First-principles data

We ran revPBE+D3(BJ) on InAl₃N₂As₂ [No. 156] (P3m1 order with 33% unlike pairs) (remark: doubtful: it includes the strain energy of another functional's geometry) and found that its E_rel (reference: P3m1 ordering, 22% unlike pairs) is 0.020 meV/atom.
We ran PET-OMAD-S (machine-learned potential) on ordered MoS₀.₅Te₁.₅ [No. 156] (P3m1 order with 18% unlike pairs) (remark: doubtful: it includes the strain energy of another functional's geometry) and found that its E_rel (reference: P3m1 ordering, 22% unlike pairs) is -0.873 meV/atom.